When Hf$_{2}$S$_{2}$SeTe (P3m1, No. 156) is calculated with PBE+D3(BJ), the formation energy is -1.4 eV/atom. When SrSnS$_{3}$ (P6$_{3}$mc, No. 186) is calculated with r2SCAN+rVV10, the formation energy is -1.2 eV/atom. We ran revTPSS on LiAgClBr (P4/mmm, No. 123) (remark: doubtful: it includes the strain energy of another functional's geometry) and found that its formation energy is -1.0 eV/atom. When AlVC$_{2}$ (R3m, No. 160) is calculated with revPBE, the formation energy is 0.1 eV/atom. We ran r²SCAN on Pt$_{3}$NiAl$_{4}$ (R3, No. 146) and found that its formation energy is -1.0 eV/atom. When ordered HfS$_{1.5}$Se$_{0.5}$ (P3m1, No. 156) is calculated with GGA-PBEsol (remark: doubtful: it includes the strain energy of another functional's geometry), the formation energy is -1.3 eV/atom. We ran optB88-vdW on full-Heusler TaRu$_{2}$Al and found that its formation energy is -0.7 eV/atom. When GeSb$_{2}$Se$_{4}$ (R$\bar{3}$m, No. 166) is calculated with r²SCAN (remark: doubtful: it includes the strain energy of another functional's geometry), the formation energy is 0.0 eV/atom.